First-principles data

- cation-vacancy-compensated O-doped zinc blende GaN (O on 12.5% of anion sites, vacancies on 4.17% of cation sites), no external stress, supercell composition Ga46N42O6: r2SCAN+rVV10 cell volume per cation 22.54 Å^3
- Si0.5Ge0.5(100), with OH on each dimer's Si and H on its Ge, on alternate sides of the row, etch step (*Ge)(*GeH)(*Si)Si(OH) + HCl(g) → (*Ge)(*GeH)SiCl(OH) + *SiH (HCl breaking the Si-Si back bond), at the Si that starts bonded to O at 1.66, Si at 2.36, Ge at 2.40 and Ge at 2.47 Å, whose 2.36 Å bond breaks, 1.22 nm² cell: HSE06-D3(BJ)//r2SCAN+rVV10 (remark: not checked against measurements; one random arrangement of the alloy) E_ads = E(surface + reactant) − E(surface) − E(reactant) -0.50 eV, ΔE_rxn from isolated reactants to product -0.54 eV
- amorphous SiO2 with 4.1×10¹⁴ OH/cm², tetrakis(dimethylamido)titanium adsorbed on a full inhibitor layer of bis(dimethylamino)dimethylsilane (bound by SiMe2(NMe2)2 + H* → SiC4H12N* + C2H7N; 2.1 per nm²), lateral cell area 1.45 nm², under 10 Pa of gas: transition-state theory on r2SCAN+rVV10 (remark: not checked against measurements; one patch of a glass that a learned potential made; the slab has a lower form; with estimated vibrations) common logarithm of the fraction of sites occupied by the intact molecule at equilibrium at 250 °C, disregarding reactions -8.9
- α-AlF3(01-12) with one extra AlF3 formula unit, reaction Al* + 3 F* + 3 H(Me2amd)(g) → Al(Me2amd)3(g) + 3 HF(g) (Me2amd = N,N'-dimethylacetamidinate) at the added Al atom (originally bonded to 5 F), 1.92 nm^2 surface supercell: r2SCAN+rVV10 (remark: this method missed its lab check on which materials etch) ΔE_rxn per atom removed (overall reaction) 4.45 eV
- boron nitride (BN) (#216), Li in an interstitial position (Li(i)): DD-RSH-CAM shortest Li–N separation, defect charge +1 1.61 Å
- Si(001)-(2×1):H with non-rebonded SB steps, reaction SiH4(g) + H* → SiH3* + H2(g) (exchange with a surface group; the molecule's Si atom gives one of its own H atoms to the leaving group, and takes the surface's) at a surface Si atom at a step's edge, periodic surface cell, 4.73 nm²: transition-state theory on r2SCAN+rVV10 (remark: not checked against measurements; a lower path may exist) lg(r/s⁻¹) per free surface site, gas → TS, 1 Torr, 400 °C -10.6, lg(r/s⁻¹) per free surface site, gas → TS, 1 Torr, 600 °C -6.8, lg(r/s⁻¹) per free surface site, gas → TS, 1 Torr, 800 °C -4.4, lg(r/s⁻¹) per free surface site, gas → TS, 1 Torr, 1000 °C -2.7
- H-covered Si0.75Ge0.25(001)-2×1, strained to the lattice of Si (−1.0%), reaction H* + H* → H2(g) (recombinative desorption) at neighbouring atoms of two dimers in one row (Si-H and Ge-H), 2.36 nm² cell: transition-state theory on HSE06-D3(BJ)//r2SCAN+rVV10 (remark: r2SCAN+rVV10 missed its lab check on barriers; one random arrangement of the alloy) log10 of k in 1/s for the activated step at a temperature of 400 °C -0.7, log10 of k in 1/s for the activated step at a temperature of 600 °C 2.8, log10 of k in 1/s for the activated step at a temperature of 800 °C 5.0, log10 of k in 1/s for the activated step at a temperature of 1000 °C 6.5
- amorphous HfO2 with 6.7×10¹⁴ OH/cm², reaction O-H* + HfI4 → O-HfI3* + HI at a full inhibitor layer of acetylacetone (enol) (bound by Hacac + OH* → C5H7O2* + H2O; 3.3 per nm²), lateral cell area 1.19 nm², under 10 Pa of gas: transition-state theory on HSE06-D3(BJ)//r2SCAN+rVV10 (remark: not checked against measurements; a surface atom is drawn up, over an unknown barrier; one patch of a glass that a learned potential made; with estimated vibrations) Arrhenius activation energy for desorption of the gaseous product at 250 °C 0.46 eV, common logarithm of k_des in s⁻¹ for the volatile product at 250 °C 11.0
- gas-phase proton-transfer reaction ZrCl4 + HCOOH → Zr(HCOO)Cl3 + HCl: PBE0-D3(BJ)//ωB97X-D3(BJ) (remark: the same calculation in ωB97M-V missed its lab check on transition metals' reaction enthalpies) H(products) − H(reactants) at 298 K 7.3 kJ mol⁻¹
- reaction Ru(C6H6)(chd)* → Ru(chd)* + C6H6* on Ru(0001) precovered with 7.5 O per nm², 1.59 nm² cell, chd: 1,3-cyclohexadiene: harmonic transition-state theory on RPBE//rev-vdW-DF2 (remark: DFT didn't follow the whole path; the saddle is mainly another motion than the bond's breaking; may be too fast, as any rise to the separated fragments isn't counted; the reactant is unbound in this method, so this means little) base-10 logarithm of the forward reaction rate constant in s⁻¹ at 200 °C -0.2, base-10 logarithm of the forward reaction rate constant in s⁻¹ at 300 °C 2.0, base-10 logarithm of the forward reaction rate constant in s⁻¹ at 400 °C 3.6
- amorphous InGaZnO4 (a-InGaZnO4), O atom (bonded to 1 In, 1 Ga and 1 Zn; 3.62 Å from the defect) at an O vacancy holding one H (charge -1; as H on metal; the missing O was bonded to 1 In, 1 Ga and 1 Zn; nearest metals Ga at 1.4 Å, In at 1.7 Å, Zn at 2.2 Å, Zn at 3.3 Å and In at 3.5 Å): LAK on r2SCAN geometries (remark: such values missed their lab check; a learned potential made the glass; metals trap two of the electrons, and in HSE06 such forms are almost never as stable as charge +1) oxygen-17 quadrupolar coupling C_Q 4.22 MHz
- gas-phase dissociative electron attachment e⁻ + SiH3CH2SiH2Me → SiH3CH2SiHCH3⁻ + H, parent molecule: 1,3-disilabutane: CCSD(T)//ωB97X-D3(BJ) (remark: not checked against measurements) thermodynamic threshold energy at 0 K 2.68 eV
- non-crystalline In–Ga–Zn oxide with [In]:[Ga]:[Zn] = 3:1:2, O atom (bonded to 2 In, 1 Ga and 1 Zn at 1.87 to 2.34 Å), no defects, quench #6: LAK on r2SCAN geometries (remark: such values missed their lab check; a learned potential made the glass; the sign means little, as η is near 1) oxygen-17 quadrupolar coupling C_Q 2.19 MHz
- Ge(111) surface with each topmost Ge atom bonded to one H atom, etch step (*Ge)SiH2F + H2O(g) → *GeH + SiH2F(OH)(g) (H2O breaking the last Si-Ge back bond), supercell cross-section 1.25 nm²: HSE06-D3(BJ)//r2SCAN+rVV10 (remark: r2SCAN+rVV10 missed its lab check on barriers) E_act (adsorbed reactants → TS) 1.09 eV, transition-state energy relative to the separated reactants 0.83 eV, E(TS) − E(adsorbed products) 1.63 eV, ΔE_overall (maximum of later-state minus earlier-state energy, incl. desorption) 1.09 eV
- monoclinic zirconia, Si-on-Zr substitution (Si(Zr)), charge +1, spin 1/2, about C1 symmetry, nucleus: Zr with 7 O at 2.08 to 2.19 Å, 2.08 Å from the atom with the most spin: DD-PBE0 on HSE06 geometries ⁹¹Zr quadrupole coupling constant CQ -39.2 MHz, ∫(ρ↑ − ρ↓) dV over the atom's Voronoi cell -0.019 electrons
- Si-N bond scission by aqueous H3PO4 in Si(NH2)F2-N(SiH3)2 (a model cluster for Si3N4), 1 M etchant, 3 more waters treated explicitly, associative channel: LC-ωPBE-D3(BJ)/SMD//B3LYP-D4 (remark: this method missed its lab check) Gibbs free energy of the fourth transition state (H transfer) relative to the separated reactants at 25 °C -26.7 kJ mol⁻¹, free energy ΔG of the fourth reaction intermediate referenced to infinitely separated reactants (adduct, 25 °C) -35.9 kJ mol⁻¹, G_rel (TS5, H transfer, 25 °C, zero at separated reactants) -29.4 kJ mol⁻¹, ΔG of the fifth intermediate (adduct) vs. separated reactants at 25 °C -42.2 kJ mol⁻¹, Gibbs free energy of TS6 (Si-N bond cleavage) relative to the separated reactants at 25 °C -18.3 kJ mol⁻¹, Gibbs free energy of the product complex relative to the separated reactants at 25 °C -50.8 kJ mol⁻¹
- amorphous Si3N4, surface groups: 4.3 NH2/nm² + 4.3 NH/nm², reaction [C5H7O2]* + HfCp(OMe)3 → OMe* + [C5H7O2]Hf(C5H5)(OMe)2 (HfCp(OMe)3 = (cyclopentadienyl)trimethoxohafnium) at a full inhibitor layer of acetylacetone (enol) (bound by Hacac + NH2* → C5H7O2* + NH3; 3.4 per nm²), less one molecule per cell,, lateral cell area 1.16 nm², under 10 Pa of gas: transition-state theory on rev-vdW-DF2//r2SCAN+rVV10 (remark: not checked against measurements; an unconfirmed saddle; its edge-sharing tetrahedra may be unusually reactive; one patch of a glass that a learned potential made; the slab has a lower form; with estimated vibrations) log10 of the net rate per site in s⁻¹ at 150 °C, ignoring competing reactions -31.2, log10 of the net rate per site in s⁻¹ at 250 °C, ignoring competing reactions -26.3, log10 of the net rate per site in s⁻¹ at 350 °C, ignoring competing reactions -23.0
- inverse spinel zinc orthostannate (#91), Sb-on-Zn substitution (Sb(Zn)), Wyckoff position 4c, coordinated by 4 O at an average distance of 1.99 Å: G₀W₀@r2SCAN + r2SCAN relaxation energies (remark: a charge may not be stable; the host's gap may be too narrow; not converged with the cell's size; not checked against measurements) (2+/+) CTL above the VBM 2.02 eV
- CH3C(C)CH(ads) on Rh(111): rev-vdW-DF2 nearest-neighbour C_ads–Rh_surf distance 1.94 Å, d_max(C-C) within the adsorbate 1.50 Å, d(C–H) in the adsorbate 1.10 Å
- 4H-silicon carbide, W-on-Si substitution (W(Si)), 4H polytype, charge +1, spin 1/2, on the quasi-cubic site of Si, about Cs symmetry, nucleus: Si with 4 C at 1.87 to 1.91 Å, 3.06 Å from the atom with the most spin, mean of 2 alike: HSE06 (remark: the isotropic part lacks core polarization) isotropic HFCC of ²⁹Si -16.3 MHz, A_dip(²⁹Si) (A∥ = A_iso + 2A_dip) -0.88 MHz
- rhombohedral barium titanate (#160), F-on-O substitution (F(O)): HSE06 (remark: this method missed its lab check on levels) luminescence band width at 300 K for capture of a hole by the defect with charge 0 0.74 eV
- gas-phase reaction BH3(thf) → BH3 + THF, thf: tetrahydrofuran: a collision-limit estimate on PBE0-D3(BJ) (remark: not checked against measurements) log10 of the upper-bound first-order rate constant (s⁻¹) in the high-pressure limit at 200 °C 7.6, log10 of the upper-bound first-order rate constant (s⁻¹) in the high-pressure limit at 300 °C 9.3, log10 of the upper-bound first-order rate constant (s⁻¹) in the high-pressure limit at 400 °C 10.6
- c-C(CH2CH3)(O)CHCHCHCH/Mo(110): rev-vdW-DF2 nearest-neighbour O_ads–Mo_surf distance 2.10 Å, nearest-neighbour C_ads–Mo_surf distance 2.15 Å, d_max(C-C) within the adsorbate 1.54 Å, d(C–O) in the adsorbate 1.48 Å
- layer of atomic H on the Cu(111) surface, θ_H = 15.8 atoms/nm²: RPBE on rescaled rev-vdW-DF2 geometries (remark: the same calculation in rev-vdW-DF2 missed its lab check on pure metals) mean adsorption energy per H atom (H taken from gaseous ½ H2, negative if exothermic) -0.01 eV